{"compound": "FeNiSe4", "space_group": "P21/c", "system": "(010) surface, 11.6 Å film", "method": "r²SCAN", "remark": "doubtful", "density of states within about 0.2 eV of the Fermi level [states/eV per atom]": 0.366, "spin polarisation near the Fermi level [%]": 19.54, "largest spin moment on one atom [μB]": 1.804}
{"compound": "Ni3RuTi4", "space_group": "P4/mmm", "system": "Co-on-Ru substitution (CoRu), substitution level 1/4", "method": "PBEsol", "substitution energy [eV]": 0.52}
{"compound": "LuO2", "space_group": "C2/m", "method": "PBEsol", "volume [Å³/atom]": 11.9}
{"compound": "ZrHfO", "space_group": "P3m1", "method": "PBEsol+U", "density of states within about 0.4 eV of the Fermi level [states/eV per atom]": 0.315}
{"compound": "(100) Ba2SbSnP surface", "space_group": "P2_1/m", "system": "22.1 Å thick layer", "method": "PBEsol", "remark": "doubtful", "work function [eV]": 2.87}
{"compound": "BaLa5Sb6", "space_group": "C2/m", "system": "(010) surface, 20.8 Å film", "method": "r²SCAN", "remark": "doubtful: the cells may differ in a second way, such as a distortion that only some of them made, so their differences needn't come from the stated change", "work function [eV]": 3.52}
{"compound": "Ga7AlSb8", "space_group": "Amm2", "method": "r²SCAN", "lattice constant a [Å]": 8.734, "lattice constant b [Å]": 8.734, "lattice constant c [Å]": 12.14}
{"compound": "HfTi3P2", "space_group": "I4mm", "system": "(100) surface, 5.4 Å film", "method": "r²SCAN", "work function [eV]": 3.73}
{"compound": "Al3Co4Ti", "space_group": "I4/mmm", "system": "neutral vacant Ti site (VTi), 32-atom supercell, referenced to the pure elements", "method": "r²SCAN", "defect formation energy [eV]": 3.83}
{"compound": "(010) Mo4V surface", "space_group": "C2/m", "system": "8.7 Å thick layer", "method": "rMS-RPBEl", "work function [eV]": 4.41}
{"compound": "Mg2BaSb2", "space_group": "C2/c", "system": "neutral Mg-on-Sb antisite (MgSb), supercell size: 40 atoms", "method": "r²SCAN", "mean outward shift of the defect site's first shell of neighbours [Å]": -0.060, "largest shift of a host atom [Å]": 0.854}
{"compound": "Al2HfSc4", "space_group": "R-3m", "method": "PET-OMAD-S (machine-learned potential)", "lowest optical phonon at the zone centre (negative if imaginary) [cm⁻¹]": 99.73}